Relaxed structures from a DFT study of Mo substituting for W at the (103)[010] symmetric tilt grain boundary in C11b WSi2

They can include metastable forms and reference structures, such as a clean host or a free molecule. Learned potentials proposed many of the starting structures, and made any amorphous part.

A periodic cell (MoSi140W69), relaxed in r2SCAN with the first 15 atoms held:
210
Lattice="8.029 -6.1993 0 8.029 6.1993 0 0 0 28.3494" pbc="T T T"
Si 8.029 -5.702 0
W 6.423 -3.681 0
W 9.635 -3.681 0
Si 4.817 -1.635 0
Si 8.029 -1.635 0
Si 11.241 -1.635 0
Si 3.212 0.497 0
Si 6.423 0.497 0
Si 9.635 0.497 0
Si 12.846 0.497 0
W 4.817 2.518 0
W 8.029 2.518 0
W 11.241 2.518 0
Si 6.423 4.564 0
Si 9.635 4.564 0
Si 8.029 -4.107 2.029
Si 3.212 -2.024 2.027
Si 6.424 -2.024 2.026
Si 9.635 -2.024 2.026
Si 12.847 -2.024 2.027
W 1.606 0.031 2.044
W 4.817 0.031 2.043
W 8.029 0.031 2.043
W 11.241 0.031 2.044
W 14.452 0.031 2.043
Si 3.212 2.092 2.029
Si 6.423 2.092 2.029
Si 9.635 2.092 2.029
Si 12.847 2.092 2.029
Si 8.029 4.175 2.026
Si 3.212 -0.397 4.05
Si 6.424 -0.397 4.05
Si 9.635 -0.397 4.05
Si 12.847 -0.397 4.05
Si 8.029 5.802 4.05
Si 6.424 -4.513 4.064
Si 9.635 -4.513 4.064
W 4.818 -2.453 4.053
W 8.029 -2.453 4.053
W 11.241 -2.453 4.053
Si 4.818 1.687 4.064
Si 8.029 1.687 4.064
Si 11.241 1.687 4.064
W 6.423 3.746 4.053
W 9.635 3.746 4.053
W 8.029 -4.947 6.078
Si 6.423 -2.886 6.066
Si 9.635 -2.886 6.066
Si 1.606 -0.807 6.085
Si 4.817 -0.807 6.085
Si 8.029 -0.807 6.085
Si 11.241 -0.807 6.085
Si 14.452 -0.807 6.085
W 3.212 1.252 6.078
W 6.423 1.252 6.078
W 9.635 1.252 6.078
W 12.846 1.252 6.078
Si 4.817 3.313 6.066
Si 8.029 3.313 6.066
Si 11.241 3.313 6.066
Si 4.817 -3.301 8.11
Si 8.029 -3.301 8.11
Si 11.242 -3.301 8.11
W 3.212 -1.24 8.098
W 6.423 -1.24 8.098
W 9.635 -1.24 8.098
W 12.846 -1.24 8.098
Si 1.606 0.819 8.09
Si 4.818 0.818 8.092
Si 8.029 0.818 8.091
Si 11.239 0.818 8.092
Si 14.452 0.819 8.09
Si 6.423 2.898 8.111
Si 9.635 2.898 8.111
W 8.029 4.959 8.098
Si 8.029 -5.791 10.126
W 6.424 -3.733 10.122
W 9.634 -3.733 10.122
Si 4.818 -1.674 10.112
Si 8.029 -1.674 10.111
Si 11.239 -1.674 10.112
Si 3.212 0.41 10.126
Si 6.426 0.408 10.129
Si 9.632 0.408 10.129
Si 12.845 0.41 10.126
W 4.816 2.466 10.122
W 8.029 2.465 10.123
W 11.241 2.466 10.122
Si 6.423 4.525 10.112
Si 9.635 4.525 10.112
Si 8.029 -4.161 12.148
Si 3.211 -2.081 12.148
Si 6.426 -2.077 12.147
Si 9.631 -2.077 12.147
Si 12.847 -2.081 12.148
W 1.607 -0.018 12.131
W 4.82 -0.018 12.136
Mo 8.029 -0.016 12.127
W 11.238 -0.018 12.136
W 14.451 -0.018 12.131
Si 3.211 2.039 12.148
Si 12.847 2.039 12.148
Si 8.029 4.121 12.147
Si 6.427 2.036 12.151
Si 9.63 2.036 12.151
Si 6.423 -4.554 14.174
Si 9.635 -4.554 14.174
W 4.816 -2.506 14.176
W 8.029 -2.507 14.173
W 11.242 -2.506 14.176
Si 3.212 -0.482 14.175
Si 6.42 -0.483 14.173
Si 9.637 -0.483 14.173
Si 12.845 -0.482 14.175
Si 4.817 1.646 14.176
Si 11.241 1.646 14.176
Si 8.029 1.651 14.172
W 6.423 3.697 14.176
W 9.634 3.697 14.176
Si 8.028 5.719 14.174
Si 8.029 -4.162 16.2
Si 3.211 -2.079 16.203
Si 6.423 -2.08 16.201
Si 9.634 -2.08 16.201
Si 12.846 -2.079 16.203
W 1.606 -0.017 16.218
W 4.818 -0.018 16.22
W 8.029 -0.017 16.209
W 11.241 -0.018 16.22
W 14.453 -0.017 16.218
Si 3.211 2.037 16.201
Si 6.423 2.039 16.2
Si 9.635 2.038 16.2
Si 12.846 2.037 16.201
Si 8.029 4.121 16.203
Si 8.029 -5.789 18.224
W 6.423 -3.733 18.227
W 9.635 -3.733 18.227
Si 4.817 -1.674 18.238
Si 8.029 -1.674 18.236
Si 11.24 -1.674 18.238
Si 3.212 0.41 18.224
Si 6.424 0.41 18.223
Si 9.634 0.41 18.223
Si 12.846 0.41 18.224
W 4.818 2.466 18.228
W 8.029 2.466 18.227
W 11.24 2.466 18.228
Si 6.423 4.526 18.238
Si 9.635 4.526 18.238
Si 4.817 -3.301 20.239
Si 8.029 -3.301 20.239
Si 11.24 -3.301 20.239
Si 6.423 2.899 20.239
Si 9.635 2.899 20.239
W 3.212 -1.24 20.252
W 6.424 -1.239 20.251
W 9.634 -1.239 20.251
W 12.846 -1.24 20.252
Si 1.606 0.819 20.259
Si 4.817 0.819 20.259
Si 8.029 0.82 20.259
Si 11.24 0.819 20.259
Si 14.452 0.82 20.259
W 8.029 4.96 20.252
W 8.029 -4.947 22.272
Si 6.423 -2.885 22.284
Si 9.634 -2.885 22.284
Si 1.606 -0.806 22.264
Si 4.817 -0.806 22.264
Si 8.029 -0.806 22.264
Si 11.24 -0.806 22.264
Si 14.452 -0.806 22.264
W 3.211 1.253 22.272
W 6.423 1.253 22.272
W 9.634 1.253 22.272
W 12.846 1.253 22.272
Si 4.817 3.314 22.284
Si 8.029 3.314 22.284
Si 11.24 3.314 22.284
Si 6.423 -4.512 24.285
Si 9.635 -4.512 24.285
W 4.817 -2.453 24.296
W 8.029 -2.453 24.296
W 11.24 -2.453 24.296
Si 3.211 -0.396 24.3
Si 6.423 -0.396 24.3
Si 9.634 -0.396 24.3
Si 12.846 -0.396 24.3
Si 4.817 1.687 24.285
Si 8.029 1.687 24.286
Si 11.241 1.687 24.285
W 6.423 3.747 24.296
W 9.634 3.747 24.296
Si 8.029 5.803 24.3
Si 8.029 -4.107 26.32
Si 3.212 -2.024 26.323
Si 6.423 -2.024 26.323
Si 9.635 -2.024 26.323
Si 12.846 -2.024 26.323
W 1.605 0.031 26.306
W 4.816 0.031 26.306
W 8.028 0.031 26.306
W 11.24 0.031 26.306
W 14.451 0.031 26.306
Si 3.211 2.092 26.32
Si 6.423 2.092 26.32
Si 9.635 2.092 26.32
Si 12.846 2.092 26.32
Si 8.029 4.175 26.323

A periodic cell (MoSi140W69), relaxed in r2SCAN with the first 15 atoms held:
210
Lattice="8.029 -6.1993 0 8.029 6.1993 0 0 0 28.3494" pbc="T T T"
Si 8.029 -5.702 0
W 6.423 -3.681 0
W 9.635 -3.681 0
Si 4.817 -1.635 0
Si 8.029 -1.635 0
Si 11.241 -1.635 0
Si 3.212 0.497 0
Si 6.423 0.497 0
Si 9.635 0.497 0
Si 12.846 0.497 0
W 4.817 2.518 0
W 8.029 2.518 0
W 11.241 2.518 0
Si 6.423 4.564 0
Si 9.635 4.564 0
Si 8.029 -4.107 2.029
Si 3.212 -2.024 2.027
Si 6.423 -2.024 2.026
Si 9.635 -2.024 2.026
Si 12.846 -2.024 2.027
W 1.605 0.031 2.044
W 4.817 0.031 2.043
W 8.029 0.031 2.043
W 11.24 0.031 2.044
W 14.452 0.031 2.043
Si 3.212 2.092 2.029
Si 6.423 2.092 2.029
Si 9.635 2.092 2.029
Si 12.846 2.092 2.029
Si 8.029 4.175 2.026
Si 3.212 -0.397 4.05
Si 6.423 -0.397 4.05
Si 9.635 -0.397 4.05
Si 12.846 -0.397 4.05
Si 8.029 5.803 4.05
Si 6.423 -4.513 4.064
Si 9.635 -4.513 4.064
W 4.817 -2.453 4.053
W 8.029 -2.453 4.053
W 11.241 -2.453 4.054
Si 4.817 1.687 4.064
Si 8.029 1.687 4.064
Si 11.241 1.687 4.064
W 6.423 3.746 4.054
W 9.635 3.746 4.054
W 8.029 -4.947 6.078
Si 6.423 -2.886 6.066
Si 9.634 -2.886 6.066
Si 1.606 -0.806 6.085
Si 4.817 -0.806 6.085
Si 8.029 -0.806 6.085
Si 11.241 -0.806 6.085
Si 14.452 -0.806 6.085
W 3.211 1.253 6.078
W 6.423 1.253 6.078
W 9.634 1.253 6.078
W 12.846 1.253 6.078
Si 4.817 3.314 6.066
Si 8.029 3.314 6.066
Si 11.24 3.314 6.066
Si 4.817 -3.301 8.11
Si 8.029 -3.3 8.11
Si 11.24 -3.301 8.11
W 3.211 -1.24 8.098
W 6.423 -1.239 8.098
W 9.635 -1.24 8.098
W 12.846 -1.24 8.098
Si 1.605 0.819 8.091
Si 4.817 0.819 8.091
Si 8.029 0.82 8.09
Si 11.241 0.819 8.091
Si 14.452 0.819 8.091
Si 6.423 2.899 8.11
Si 9.635 2.898 8.11
W 8.029 4.96 8.098
Si 8.028 -5.789 10.127
W 6.424 -3.733 10.123
W 9.633 -3.733 10.123
Si 4.818 -1.674 10.113
Si 8.028 -1.674 10.112
Si 11.239 -1.674 10.113
Si 3.211 0.41 10.126
Si 6.423 0.409 10.126
Si 9.635 0.41 10.126
Si 12.846 0.409 10.126
W 4.817 2.466 10.122
W 8.029 2.466 10.123
W 11.241 2.466 10.122
Si 6.423 4.525 10.112
Si 9.634 4.525 10.112
Si 3.212 -2.08 12.147
Si 6.426 -2.079 12.148
Si 9.631 -2.079 12.148
Si 12.845 -2.08 12.147
W 1.606 -0.018 12.133
W 4.817 -0.017 12.131
W 8.029 -0.017 12.132
W 11.241 -0.017 12.132
W 14.453 -0.018 12.131
Si 3.211 2.037 12.149
Si 6.422 2.037 12.149
Si 9.635 2.038 12.149
Si 12.847 2.037 12.149
Si 8.029 4.119 12.147
Si 8.028 -4.162 12.151
Si 6.424 -4.551 14.175
Si 9.634 -4.551 14.175
W 4.819 -2.505 14.175
Mo 8.029 -2.502 14.175
W 11.238 -2.505 14.175
Si 3.211 -0.482 14.175
Si 6.424 -0.486 14.175
Si 9.633 -0.486 14.175
Si 12.846 -0.482 14.175
Si 4.817 1.644 14.174
Si 8.029 1.646 14.175
Si 11.241 1.645 14.175
W 6.422 3.695 14.175
W 9.636 3.695 14.175
Si 8.028 5.715 14.175
Si 8.029 -4.162 16.198
Si 3.212 -2.079 16.203
Si 6.426 -2.079 16.202
Si 9.632 -2.079 16.202
Si 12.845 -2.08 16.203
W 1.606 -0.018 16.219
W 4.817 -0.017 16.217
W 8.03 -0.017 16.218
W 11.242 -0.017 16.218
W 14.453 -0.018 16.218
Si 3.211 2.037 16.201
Si 6.422 2.037 16.2
Si 9.635 2.037 16.2
Si 12.847 2.037 16.201
Si 8.029 4.119 16.203
Si 8.029 -5.79 18.223
W 6.424 -3.733 18.227
W 9.634 -3.733 18.227
Si 4.818 -1.675 18.237
Si 8.029 -1.674 18.238
Si 11.239 -1.675 18.237
Si 3.211 0.41 18.224
Si 6.423 0.41 18.224
Si 9.635 0.409 18.224
Si 12.846 0.41 18.224
W 4.817 2.466 18.228
W 8.029 2.466 18.227
W 11.241 2.466 18.228
Si 6.423 4.525 18.238
Si 9.634 4.525 18.238
Si 4.817 -3.301 20.239
Si 8.029 -3.3 20.24
Si 11.24 -3.301 20.239
Si 6.423 2.899 20.239
Si 9.635 2.898 20.239
W 3.212 -1.24 20.252
W 6.423 -1.24 20.252
W 9.635 -1.24 20.252
W 12.846 -1.24 20.252
Si 1.605 0.819 20.259
Si 4.817 0.819 20.259
Si 8.029 0.82 20.259
Si 11.241 0.819 20.259
Si 14.452 0.819 20.259
W 8.029 4.96 20.252
W 8.029 -4.946 22.272
Si 6.423 -2.885 22.284
Si 9.635 -2.885 22.284
Si 1.606 -0.806 22.264
Si 4.817 -0.806 22.264
Si 8.029 -0.806 22.264
Si 11.241 -0.806 22.264
Si 14.452 -0.806 22.264
W 3.211 1.253 22.272
W 6.423 1.253 22.272
W 9.635 1.253 22.272
W 12.846 1.253 22.272
Si 4.817 3.314 22.284
Si 8.029 3.314 22.284
Si 11.241 3.314 22.284
Si 6.424 -4.512 24.286
Si 9.635 -4.512 24.286
W 4.817 -2.453 24.296
W 8.029 -2.453 24.296
W 11.241 -2.453 24.296
Si 3.212 -0.396 24.3
Si 6.423 -0.396 24.3
Si 9.635 -0.396 24.3
Si 12.846 -0.396 24.3
Si 4.818 1.687 24.286
Si 8.029 1.687 24.286
Si 11.241 1.687 24.286
W 6.423 3.747 24.296
W 9.635 3.747 24.296
Si 8.029 5.803 24.3
Si 8.029 -4.107 26.32
Si 3.212 -2.024 26.323
Si 6.424 -2.024 26.323
Si 9.635 -2.024 26.323
Si 12.847 -2.024 26.323
W 1.606 0.031 26.306
W 4.817 0.031 26.306
W 8.028 0.031 26.306
W 11.24 0.031 26.306
W 14.452 0.031 26.306
Si 3.212 2.092 26.32
Si 6.423 2.093 26.32
Si 9.635 2.093 26.32
Si 12.847 2.092 26.32
Si 8.029 4.175 26.323

A slab (MoSi140W69), relaxed in r2SCAN with the first 15 atoms held:
210
Lattice="8.029 -6.1993 0 8.029 6.1993 0 0 0 39.41" pbc="T T F"
Si 8.028 -5.709 20.717
W 6.422 -3.69 20.716
W 9.634 -3.69 20.716
Si 4.816 -1.646 20.717
Si 8.028 -1.646 20.717
Si 11.24 -1.646 20.717
Si 3.211 0.49 20.717
Si 6.422 0.49 20.717
Si 9.634 0.49 20.717
Si 12.845 0.49 20.717
W 4.816 2.509 20.716
W 8.028 2.509 20.716
W 11.24 2.509 20.716
Si 6.422 4.553 20.717
Si 9.634 4.553 20.717
Si 3.217 -0.51 6.493
Si 6.426 -0.51 6.493
Si 9.64 -0.51 6.493
Si 12.85 -0.51 6.493
Si 8.033 5.69 6.493
Si 6.42 -4.496 6.584
Si 9.631 -4.495 6.585
Si 4.814 1.703 6.583
Si 8.025 1.705 6.585
Si 11.236 1.703 6.584
W 4.82 -2.534 6.666
W 8.032 -2.533 6.667
W 11.244 -2.533 6.667
W 6.426 3.666 6.667
W 9.638 3.666 6.667
W 1.606 -0.011 8.548
W 4.818 -0.011 8.549
W 8.029 -0.011 8.548
W 11.241 -0.011 8.549
W 14.452 -0.011 8.548
Si 8.03 -4.153 8.562
Si 3.213 -2.099 8.559
Si 6.424 -2.099 8.559
Si 9.636 -2.098 8.559
Si 12.848 -2.098 8.559
Si 3.213 2.046 8.562
Si 6.424 2.046 8.562
Si 9.636 2.046 8.562
Si 12.847 2.046 8.562
Si 8.03 4.101 8.559
Si 8.03 -5.79 10.57
W 6.424 -3.731 10.617
W 9.635 -3.731 10.617
Si 4.818 -1.667 10.594
Si 8.03 -1.667 10.594
Si 11.241 -1.667 10.594
Si 3.212 0.409 10.57
Si 6.424 0.409 10.57
Si 9.635 0.409 10.57
Si 12.847 0.409 10.57
W 4.818 2.469 10.617
W 8.029 2.469 10.617
W 11.241 2.469 10.617
Si 6.424 4.532 10.594
Si 9.635 4.532 10.594
Si 4.818 -3.308 12.606
Si 8.03 -3.308 12.606
Si 11.241 -3.308 12.606
W 3.212 -1.245 12.619
W 6.424 -1.245 12.619
W 9.635 -1.245 12.619
W 12.847 -1.245 12.619
Si 1.606 0.814 12.619
Si 4.818 0.814 12.619
Si 8.029 0.814 12.619
Si 11.241 0.814 12.619
Si 14.453 0.814 12.619
Si 6.424 2.892 12.606
Si 9.635 2.892 12.606
W 8.03 4.954 12.619
W 8.029 -4.954 14.644
Si 6.424 -2.893 14.649
Si 9.635 -2.893 14.649
Si 1.606 -0.813 14.627
Si 4.818 -0.813 14.627
Si 8.029 -0.813 14.627
Si 11.241 -0.813 14.627
Si 14.453 -0.813 14.627
W 3.212 1.246 14.644
W 6.423 1.246 14.644
W 9.635 1.246 14.644
W 12.847 1.246 14.644
Si 4.818 3.306 14.649
Si 8.029 3.306 14.649
Si 11.241 3.306 14.649
Si 6.424 -4.522 16.651
Si 9.635 -4.522 16.651
W 4.818 -2.461 16.666
W 8.029 -2.461 16.666
W 11.241 -2.461 16.666
Si 3.212 -0.406 16.667
Si 6.424 -0.406 16.667
Si 9.635 -0.406 16.667
Si 12.847 -0.406 16.667
Si 4.818 1.677 16.651
Si 8.029 1.677 16.651
Si 11.241 1.677 16.651
W 6.423 3.738 16.666
W 9.635 3.738 16.666
Si 8.029 5.793 16.667
Si 8.029 -4.115 18.688
Si 3.212 -2.034 18.69
Si 6.423 -2.034 18.69
Si 9.635 -2.034 18.69
Si 12.847 -2.034 18.69
W 1.607 0.023 18.678
W 4.818 0.023 18.678
W 8.03 0.023 18.677
W 11.241 0.023 18.678
W 14.453 0.023 18.677
Si 3.212 2.084 18.688
Si 6.423 2.084 18.688
Si 9.635 2.084 18.688
Si 12.847 2.084 18.688
Si 8.029 4.165 18.69
Si 8.027 -4.116 22.747
Si 3.209 -2.035 22.746
Si 6.421 -2.035 22.746
Si 9.633 -2.035 22.746
Si 12.844 -2.035 22.746
Si 3.209 2.084 22.747
Si 6.421 2.084 22.747
Si 9.633 2.084 22.747
Si 12.844 2.084 22.747
Si 8.027 4.164 22.745
W 1.602 0.023 22.754
W 4.814 0.022 22.754
W 8.025 0.022 22.754
W 11.237 0.023 22.754
W 14.448 0.023 22.754
Si 6.421 -4.52 24.784
Si 9.633 -4.52 24.784
W 4.815 -2.461 24.765
W 8.027 -2.461 24.765
W 11.238 -2.461 24.765
Si 3.21 -0.405 24.767
Si 6.421 -0.405 24.768
Si 9.632 -0.405 24.768
Si 12.844 -0.405 24.767
Si 4.816 1.679 24.784
Si 8.027 1.679 24.784
Si 11.238 1.679 24.784
W 6.421 3.739 24.764
W 9.632 3.739 24.764
Si 8.027 5.795 24.767
W 8.027 -4.951 26.791
Si 6.421 -2.891 26.79
Si 9.632 -2.891 26.79
Si 1.603 -0.814 26.804
Si 4.816 -0.814 26.806
Si 8.027 -0.814 26.807
Si 11.238 -0.814 26.806
Si 14.45 -0.814 26.804
W 3.21 1.248 26.792
W 6.422 1.247 26.793
W 9.632 1.247 26.794
W 12.844 1.248 26.792
Si 4.816 3.307 26.789
Si 8.027 3.308 26.789
Si 11.238 3.308 26.789
Si 4.815 -3.296 28.839
Si 8.027 -3.294 28.841
Si 11.239 -3.296 28.839
W 3.208 -1.236 28.792
W 6.422 -1.237 28.797
W 9.631 -1.237 28.797
W 12.845 -1.236 28.792
Si 1.603 0.828 28.814
Si 4.818 0.826 28.819
Si 8.027 0.825 28.824
Si 11.236 0.826 28.819
Si 14.45 0.828 28.814
Si 6.423 2.901 28.843
Si 9.631 2.901 28.843
W 8.027 4.962 28.793
Si 8.027 -5.801 30.847
Si 4.812 -1.66 30.848
Si 11.243 -1.66 30.848
Si 3.21 0.396 30.847
Si 12.845 0.397 30.847
Si 6.42 4.541 30.845
Si 9.634 4.541 30.845
W 6.421 -3.716 30.859
W 9.631 -3.715 30.859
Si 8.026 -1.657 30.859
Si 6.428 0.392 30.868
Si 9.626 0.392 30.868
W 4.813 2.484 30.857
W 8.026 2.484 30.871
W 11.24 2.483 30.857
W 1.604 -0.036 32.742
W 4.801 -0.04 32.744
W 11.257 -0.039 32.744
W 14.454 -0.037 32.742
Si 3.188 -2.008 32.827
Si 6.407 -2 32.824
Si 9.639 -1.998 32.822
Si 12.856 -2.008 32.828
Mo 8.029 -0.04 32.762
Si 8.023 4.208 32.816
Si 8.029 -4.207 32.91
Si 3.21 1.99 32.912
Si 6.399 1.98 32.915
Si 9.66 1.98 32.916
Si 12.852 1.99 32.912

A slab (MoSi140W69), relaxed in r2SCAN with the first 15 atoms held:
210
Lattice="8.029 -6.1993 0 8.029 6.1993 0 0 0 39.41" pbc="T T F"
Si 8.028 -5.709 20.717
W 6.422 -3.69 20.716
W 9.634 -3.69 20.716
Si 4.816 -1.646 20.717
Si 8.028 -1.646 20.717
Si 11.24 -1.646 20.717
Si 3.211 0.49 20.717
Si 6.422 0.49 20.717
Si 9.634 0.49 20.717
Si 12.845 0.49 20.717
W 4.816 2.509 20.716
W 8.028 2.509 20.716
W 11.24 2.509 20.716
Si 6.422 4.553 20.717
Si 9.634 4.553 20.717
Si 3.215 -0.517 6.495
Si 6.439 -0.517 6.498
Si 9.625 -0.517 6.499
Si 12.849 -0.517 6.495
Si 8.031 5.684 6.494
Si 6.417 -4.502 6.584
Si 9.632 -4.502 6.584
Si 4.81 1.703 6.591
Si 8.024 1.69 6.577
Si 11.239 1.702 6.591
W 4.822 -2.539 6.666
W 8.031 -2.542 6.664
W 11.241 -2.539 6.666
W 6.428 3.658 6.666
W 9.634 3.658 6.666
W 1.606 -0.017 8.547
W 4.817 -0.016 8.548
W 11.239 -0.016 8.548
W 14.451 -0.018 8.548
Si 8.029 -4.159 8.562
Si 3.212 -2.106 8.559
Si 6.427 -2.101 8.56
Si 9.631 -2.101 8.56
Si 12.847 -2.106 8.559
Mo 8.028 -0.016 8.557
Si 3.21 2.043 8.564
Si 6.427 2.038 8.562
Si 9.63 2.038 8.562
Si 12.848 2.042 8.564
Si 8.03 4.093 8.559
Si 8.029 -5.796 10.57
W 6.424 -3.736 10.617
W 9.634 -3.736 10.617
Si 4.819 -1.672 10.594
Si 8.029 -1.672 10.595
Si 11.239 -1.672 10.594
Si 3.213 0.404 10.569
Si 6.425 0.404 10.569
Si 9.632 0.404 10.569
Si 12.845 0.404 10.569
W 4.816 2.464 10.618
W 8.028 2.464 10.617
W 11.241 2.464 10.618
Si 6.423 4.527 10.594
Si 9.635 4.527 10.594
Si 4.817 -3.312 12.606
Si 8.029 -3.312 12.606
Si 11.241 -3.312 12.606
W 3.211 -1.249 12.619
W 6.423 -1.25 12.619
W 9.634 -1.25 12.619
W 12.846 -1.249 12.619
Si 1.605 0.809 12.619
Si 4.818 0.809 12.618
Si 8.029 0.809 12.618
Si 11.239 0.809 12.618
Si 14.452 0.81 12.619
Si 6.423 2.887 12.606
Si 9.635 2.887 12.606
W 8.029 4.95 12.619
W 8.029 -4.957 14.644
Si 6.423 -2.897 14.649
Si 9.635 -2.897 14.649
Si 1.606 -0.817 14.627
Si 4.817 -0.816 14.627
Si 8.029 -0.816 14.628
Si 11.241 -0.816 14.627
Si 14.452 -0.817 14.627
W 3.211 1.242 14.644
W 6.423 1.242 14.645
W 9.635 1.242 14.645
W 12.846 1.242 14.644
Si 4.817 3.303 14.649
Si 8.029 3.303 14.649
Si 11.241 3.303 14.649
Si 6.423 -4.525 16.651
Si 9.635 -4.525 16.651
W 4.817 -2.463 16.666
W 8.029 -2.463 16.666
W 11.241 -2.463 16.666
Si 3.211 -0.409 16.667
Si 6.423 -0.409 16.667
Si 9.635 -0.409 16.667
Si 12.846 -0.409 16.667
Si 4.817 1.675 16.651
Si 8.029 1.675 16.651
Si 11.24 1.675 16.651
W 6.423 3.736 16.666
W 9.635 3.736 16.666
Si 8.029 5.791 16.667
Si 8.029 -4.116 18.688
Si 3.212 -2.036 18.69
Si 6.423 -2.035 18.69
Si 9.635 -2.035 18.69
Si 12.846 -2.036 18.69
W 1.606 0.021 18.678
W 4.818 0.022 18.678
W 8.029 0.021 18.678
W 11.241 0.021 18.678
W 14.453 0.021 18.678
Si 3.211 2.083 18.688
Si 6.423 2.083 18.688
Si 9.635 2.083 18.688
Si 12.846 2.083 18.688
Si 8.029 4.164 18.69
Si 8.027 -4.116 22.747
Si 3.209 -2.035 22.746
Si 6.421 -2.035 22.746
Si 9.632 -2.035 22.746
Si 12.844 -2.035 22.746
Si 3.209 2.084 22.747
Si 6.421 2.084 22.747
Si 9.633 2.084 22.747
Si 12.844 2.084 22.747
Si 8.027 4.164 22.746
W 1.602 0.023 22.754
W 4.814 0.023 22.754
W 8.025 0.023 22.754
W 11.237 0.023 22.755
W 14.448 0.023 22.754
Si 6.421 -4.52 24.784
Si 9.632 -4.52 24.784
W 4.815 -2.46 24.765
W 8.027 -2.46 24.765
W 11.238 -2.46 24.765
Si 3.209 -0.405 24.767
Si 6.421 -0.405 24.767
Si 9.632 -0.405 24.767
Si 12.844 -0.405 24.767
Si 4.815 1.68 24.784
Si 8.027 1.68 24.784
Si 11.238 1.68 24.784
W 6.421 3.739 24.765
W 9.632 3.739 24.765
Si 8.027 5.795 24.767
W 8.026 -4.951 26.793
Si 6.421 -2.891 26.789
Si 9.632 -2.891 26.789
Si 1.603 -0.814 26.805
Si 4.815 -0.814 26.805
Si 8.026 -0.814 26.805
Si 11.238 -0.814 26.805
Si 14.45 -0.814 26.805
W 3.209 1.248 26.793
W 6.42 1.248 26.793
W 9.632 1.248 26.793
W 12.844 1.248 26.793
Si 4.815 3.308 26.789
Si 8.026 3.308 26.789
Si 11.238 3.308 26.789
Si 4.815 -3.296 28.841
Si 8.027 -3.296 28.842
Si 11.238 -3.296 28.842
W 3.209 -1.236 28.794
W 6.42 -1.236 28.794
W 9.632 -1.236 28.794
W 12.843 -1.236 28.794
Si 1.603 0.827 28.817
Si 4.815 0.827 28.817
Si 8.027 0.827 28.817
Si 11.238 0.827 28.817
Si 14.45 0.827 28.817
Si 6.421 2.903 28.841
Si 9.632 2.903 28.841
W 8.026 4.963 28.794
Si 4.815 -1.659 30.849
Si 8.026 -1.659 30.849
Si 11.238 -1.658 30.849
Si 6.42 4.54 30.849
Si 9.632 4.541 30.849
Si 8.027 -5.803 30.852
W 6.42 -3.716 30.863
W 9.632 -3.716 30.864
Si 3.21 0.396 30.852
Si 6.421 0.396 30.851
Si 9.633 0.396 30.851
Si 12.844 0.396 30.851
W 4.814 2.483 30.863
W 8.026 2.483 30.863
W 11.238 2.483 30.863
W 1.605 -0.038 32.745
W 4.817 -0.039 32.745
W 8.028 -0.039 32.744
W 11.24 -0.038 32.744
W 14.451 -0.039 32.745
Si 3.205 -2.001 32.827
Si 6.417 -2.002 32.828
Si 9.628 -2 32.826
Si 12.838 -2.002 32.828
Si 8.022 4.198 32.827
Si 8.028 -4.215 32.918
Si 3.214 1.985 32.918
Si 6.423 1.985 32.918
Si 9.635 1.985 32.918
Si 12.848 1.985 32.918
